Calculated properties

trisilylamine adsorbed on bare α-Al2O3(0001) (coverage 0.73 per nm², intact) was studied in RPBE-D3//r2SCAN+rVV10 (remark: not checked against measurements; at best metastable, as a reacted form is lower in r2SCAN+rVV10), where its adsorption energy (negative if bound) equals -1.89 eV.